Calculated properties

When CaCdF4 [P4/mmm, #123] is calculated with HSE06, the calculated direct band gap is 6.60 eV and the calculated E_g (with SOC) is 6.37 eV.

We ran r2SCAN+rVV10 on C10H10OS [P-1, #2] and found that its calculated direct band gap is 3.92 eV.

We ran r²SCAN on NaPrW2O8 [C2/m, #12] (remark: 4f levels left out) and found that its calculated direct band gap is 4.12 eV, its calculated E_g (with SOC) is 4.06 eV and its calculated lowest direct energy gap with spin–orbit effects is 4.06 eV.

When Na2LiCrBr6 [R3, #146] is calculated with r2SCAN+U+rVV10, the calculated direct band gap is 2.49 eV.

When TlCuZrF7 [Cmcm] is calculated with HSE06, the calculated direct band gap is 4.15 eV and the calculated E_g (with SOC) is 4.14 eV.

When AgHIBr [R3m, #160] is calculated with HSE06, the calculated direct band gap is 3.02 eV, the calculated E_g (with SOC) is 2.75 eV and the calculated lowest direct energy gap with spin–orbit effects is 2.75 eV.

We ran HSE06 on LiAc2CoO6 [I4/mmm, #139] and found that its calculated direct band gap is 2.00 eV and its calculated E_g (with SOC) is 1.65 eV.

We ran HSE06 on Rb5SbO4Cl2 [Amm2, #38] and found that its calculated direct band gap is 4.61 eV, its calculated E_g (with SOC) is 4.58 eV and its calculated lowest direct energy gap with spin–orbit effects is 4.61 eV.

We ran HSE06 on CsAuCl2 [P63/mmc] and found that its calculated direct band gap is 4.98 eV, its calculated E_g (with SOC) is 4.73 eV and its calculated lowest direct energy gap with spin–orbit effects is 4.73 eV.

When AgPH2Se2 [C2/m] is calculated with HSE06, the calculated direct band gap is 2.16 eV and the calculated E_g (with SOC) is 2.13 eV.

We ran HSE06 on LiScPtSi [F-43m, #216] and found that its calculated direct band gap is 2.02 eV, its calculated E_g (with SOC) is 1.56 eV and its calculated lowest direct energy gap with spin–orbit effects is 1.86 eV.

When SrHfN2 [I-42d] is calculated with HSE06, the calculated direct band gap is 3.30 eV, the calculated E_g (with SOC) is 3.17 eV and the calculated lowest direct energy gap with spin–orbit effects is 3.25 eV.